Calculated properties

Formula  Symmetry  Theory  Result
OsRuSb₄  P2/m  DFT-PBEsol  G_VRH 89.46 GPa; Young's modulus (Voigt–Reuss–Hill average) 220.6 GPa; polycrystalline Poisson's ratio ν (Hill average) 0.233; longitudinal sound velocity vl (polycrystalline) 5.021 km/s; aggregate shear-wave velocity VS 2.963 km/s; θD from the mean sound velocity 353.5 K
Ge₃Si₂C  P3m1  SevenNet-0 (machine-learned potential)  G_VRH 31.20 GPa; Young's modulus (Voigt–Reuss–Hill average) 83.01 GPa; elastic tensor component C11 109.6 GPa; elastic tensor component C12 59.15 GPa; elastic tensor component C13 60.75 GPa; elastic tensor component C33 167.1 GPa
Sn₄AsI₃Br₂  C2/m  PET-OMat-S (machine-learned potential)  G_VRH 9.41 GPa; Young's modulus (Voigt–Reuss–Hill average) 23.09 GPa; maximum zone-centre vibrational frequency of the computational cell 154.6 cm-1; formation energy referenced to the C2/m phases of Sn₄AsI₅ and Sn₄AsBr₅ 0.585 meV per atom; polycrystalline Poisson's ratio ν (Hill average) 0.227; longitudinal sound velocity vl (polycrystalline) 2.361 km/s
CdY₂ScN  P4/mmm  PET-OMAD-S (machine-learned potential)  G_VRH 63.56 GPa; Young's modulus (Voigt–Reuss–Hill average) 154.8 GPa; elastic tensor component C11 167.0 GPa; elastic tensor component C12 41.64 GPa; elastic tensor component C13 56.17 GPa; elastic tensor component C33 184.5 GPa